First-principles data

- VPt2Si3 in Pmc2_1, Vac(Pt) (q = 0) (next to 2 Pt, 5 Si and 3 V), 24-atom host supercell, chemical potentials taken from the elemental phases: PET-OMat-S (machine-learned potential) energy of formation 2.40 eV